Simulation summary

Bi2Sb3P3 (space group No. 15) by r2SCAN+rVV10 => calculated band gap 0.0 eV
Cu3Sb2 (space group No. 62) by GGA-PBEsol => calculated band gap 0.0 eV